{"formula": "cubic Ir4Cu3O12", "sg": "Im-3", "case": "neutral Cu antisite on the Ir site, 38-atom simulation cell", "xc": "r2SCAN meta-GGA", "density of states within about 0.4 eV of the Fermi level [states/eV per atom]": 0.661}
{"formula": "Zr2TiNbN4", "sg": "P4mm", "case": "O substituting for N (next to 4 Nb, 1 Ti and 1 Zr), 1 in 16", "xc": "DFT (PBEsol)", "density of states within about 0.4 eV of the Fermi level [states/eV per atom]": 0.399}
{"formula": "tetragonal Mo3B2", "sg": "P4/mbm", "case": "Cr dopant on a Mo site (12-fold site), substitution level 1/18", "xc": "r2SCAN+rVV10", "density of states within about 0.4 eV of the Fermi level [states/eV per atom]": 0.501}
{"formula": "rhombohedral Pt4PdS8", "sg": "R-3m", "xc": "r2SCAN meta-GGA", "density of states within about 0.4 eV of the Fermi level [states/eV per atom]": 0.172}
{"formula": "monoclinic TiNbSi4", "sg": "C2/m", "xc": "rVV10", "density of states within about 0.4 eV of the Fermi level [states/eV per atom]": 0.422}
{"formula": "orthorhombic WSi5C6", "sg": "Pmm2", "case": "neutral missing C atom (site 2 of 4), 48-atom simulation cell", "xc": "HSE06 hybrid DFT", "density of states within about 0.4 eV of the Fermi level [states/eV per atom]": 0.148}
{"formula": "ε-nickel nitride", "case": "S dopant on a N site, 16.7% S-doped", "xc": "HISS", "density of states within about 0.4 eV of the Fermi level [states/eV per atom]": 0.300}
{"formula": "Ru3PtPd2Si3", "sg": "Pm", "xc": "r2SCAN+SOC", "density of states within about 0.4 eV of the Fermi level [states/eV per atom]": 0.642}
{"formula": "orthorhombic CoPt3Cu2", "sg": "Pmm2", "case": "neutral Co antisite on the Pt site (next to 4 Co, 1 Cu and 7 Pt), 36-atom simulation cell", "xc": "r2SCAN meta-GGA", "density of states within about 0.4 eV of the Fermi level [states/eV per atom]": 0.768, "spin polarisation near the Fermi level [%]": -29.80, "net spin moment of the cell [μB]": 17.41, "largest spin moment on one atom [μB]": 2.196}
{"formula": "TaVFe4", "sg": "F-43m", "xc": "r2SCAN meta-GGA", "density of states within about 0.4 eV of the Fermi level [states/eV per atom]": 0.742, "spin polarisation near the Fermi level [%]": 43.23, "largest spin moment on one atom [μB]": 2.415}
{"formula": "tetragonal SrYSb", "sg": "I4/mmm", "xc": "r2SCAN meta-GGA", "density of states within about 0.4 eV of the Fermi level [states/eV per atom]": 0.922}
{"formula": "rhombohedral Sc4Rh2CuZn", "sg": "R-3m", "case": "neutral missing Zn atom, 32-atom simulation cell", "xc": "DFT (PBEsol)", "density of states within about 0.4 eV of the Fermi level [states/eV per atom]": 0.681}